Calculated properties

CuS₂V (space group P-3m1) by GGA-PBEsol (remark: not the ground state) -> average DOS within approximately ±0.2 eV of the Fermi level 0.985 states/eV per atom, Fermi velocity averaged over the Fermi surface 1.339 10⁵ m/s, degree of spin polarisation around EF 87.21 %, maximum spin magnetic moment on a single atom 1.669 Bohr magnetons